We ran r²SCAN on an O atom (neighbours Ga at 1.85 Å (which has 4 O), In at 2.19 Å (6 O), In at 2.22 Å (4 O); 3.24 Å from the defect) at an O vacancy (charge 0; the missing O was bonded to 3 In and 1 Zn; nearest metals In at 1.9 Å, Zn at 1.9 Å, In at 2.1 Å, In at 3.2 Å and Zn at 3.5 Å) in amorphous mixed oxide of indium, gallium and zinc in the atomic proportions 3:2:1 (remark: such values missed their lab check; a learned potential made the glass; it may ionize in a larger cell) and found that its nuclear quadrupole coupling constant C_Q of ¹⁷O is 4.86 MHz and its asymmetry ηQ of the quadrupole coupling tensor is 0.64.
We ran HSE06 on r²SCAN geometries on an O atom (bonded to 2 In and 1 Zn; 3.41 Å from the defect) at an O vacancy with one H 2.7 Å away (charge -1; as H on metal; the missing O was bonded to 3 In and 1 Zn; the metals nearest to the vacant site are In at 1.5 Å, In at 2.1 Å, Zn at 2.2 Å, In at 2.4 Å and In at 3.7 Å) in amorphous In-Zn oxide (In:Zn = 2:1) (remark: such values missed their lab check; a learned potential made the glass; it may ionize in a larger cell; metals trap two of the electrons, and in HSE06 such forms are almost never as stable as charge +1) and found that its nuclear quadrupole coupling constant C_Q of ¹⁷O is 4.92 MHz.
When an O atom (bonded to 2 Ga and 1 Zn at 1.85 to 1.94 Å) in amorphous In-Ga-Zn oxide (In:Ga:Zn = 1:4:1) (defect-free, quenched sample 8) is calculated with LAK on r²SCAN geometries (remark: such values missed their lab check; a learned potential made the glass), the nuclear quadrupole coupling constant C_Q of ¹⁷O is 4.31 MHz.
We ran r²SCAN on an O atom (bonded to 4 Zn; 3.57 Å from the defect) at an O vacancy with one H 3.1 Å away (charge -1; as H on metal; the missing O was bonded to 1 In, 1 Ga and 2 Zn; the metals nearest to the vacant site are In at 1.7 Å, In at 2.1 Å, Zn at 2.2 Å, Ga at 2.7 Å and Zn at 3.2 Å) in amorphous mixed oxide of indium, gallium and zinc in the atomic proportions 1:1:2 (remark: such values missed their lab check; a learned potential made the glass; metals trap two of the electrons, and in HSE06 such forms are almost never as stable as charge +1; includes a lasting rearrangement of the glass) and found that its nuclear quadrupole coupling constant C_Q of ¹⁷O is 5.44 MHz and its asymmetry ηQ of the quadrupole coupling tensor is 0.32.
We ran HSE06 on r²SCAN geometries on an O atom (bonded to 3 Ga; 2.77 Å from the defect) at an O vacancy (charge 0; the missing O was bonded to 2 Ga and 1 Zn; nearest metals Ga at 1.6 Å, Ga at 1.9 Å, Zn at 2.6 Å, Ga at 3.0 Å and Ga at 3.1 Å) in amorphous In-Ga-Zn oxide (In:Ga:Zn = 1:2:1) (remark: such values missed their lab check; a learned potential made the glass) and found that its nuclear quadrupole coupling constant C_Q of ¹⁷O is 6.34 MHz.
When an O atom (bonded to 3 In and 1 Zn; 2.52 Å from the defect) at an O vacancy holding one H (charge -1; as H on metal; the missing O was bonded to 4 In; nearest metals In at 1.6 Å, In at 2.0 Å, In at 2.3 Å, In at 2.7 Å and In at 3.8 Å) in amorphous mixed oxide of indium, gallium and zinc in the atomic proportions 4:1:1 is calculated with r²SCAN (remark: such values missed their lab check; a learned potential made the glass; it may ionize in a larger cell; metals trap two of the electrons, and in HSE06 such forms are almost never as stable as charge +1), the nuclear quadrupole coupling constant C_Q of ¹⁷O is 3.33 MHz and the asymmetry ηQ of the quadrupole coupling tensor is 0.34.
When an O atom (bonded to 3 In; 3.59 Å from the defect) at interstitial H (charge -1; as a hydroxyl; nearest metals In at 2.4 Å, In at 2.5 Å, In at 2.5 Å, In at 2.6 Å and Ga at 3.0 Å) in amorphous In-Ga oxide (In:Ga = 2:1) is calculated with LAK on r²SCAN geometries (remark: such values missed their lab check; a learned potential made the glass; metals trap two of the electrons, and in HSE06 such forms are almost never as stable as charge +1; includes a lasting rearrangement of the glass; the sign means little, as η is near 1), the nuclear quadrupole coupling constant C_Q of ¹⁷O is -2.23 MHz.
We ran LAK on r²SCAN geometries on an O atom (bonded to 3 In at 2.03 to 2.13 Å) in amorphous mixed oxide of indium, gallium and zinc in the atomic proportions 3:1:1 (sample 8, generated by quenching, no defect introduced) (remark: such values missed their lab check; a learned potential made the glass) and found that its nuclear quadrupole coupling constant C_Q of ¹⁷O is 5.41 MHz.